HgCr2O7 (R-3c); r²SCAN+U; magnetic moment per atom 0.00 μ_B/atom
Mn$_{4}$AuZn (No. 123); r²SCAN; magnetic moment per atom 0.00 μ_B/atom